Computed values

- ZnHg₇Te₈ (Amm2), neutral missing Hg atom (site 4 of 4), 32-atom cell, from the pure elements: DFT-r2SCAN ΔEf 1.48 eV